Formula  System  Theory  Remark  Result
non-crystalline InGaZnO4  In atom (bonded to 5 O; 3.62 Å from the defect) at interstitial H (charge +1; as a hydroxyl; nearest metals In at 2.5 Å, In at 2.7 Å, In at 2.7 Å, Ga at 2.7 Å and Ga at 2.8 Å)  r2SCAN meta-GGA  such values missed their lab check, which had only other elements; a learned potential made the glass  quadrupole coupling constant C_Q of ¹¹⁵In 204 MHz; quadrupolar asymmetry parameter η_Q 0.71
amorphous indium-gallium oxide (3:1 In:Ga)  In atom (bonded to 6 O; 2.56 Å from the defect) at an O vacancy (charge +2; the missing O was bonded to 4 In and 1 Ga; nearest metals Ga at 2.2 Å, In at 2.2 Å, In at 2.4 Å, In at 2.5 Å and In at 2.6 Å)  HSE06 on r2SCAN geometries  such values missed their lab check, which had only other elements; a learned potential made the glass; includes a lasting rearrangement of the glass  quadrupole coupling constant C_Q of ¹¹⁵In -217 MHz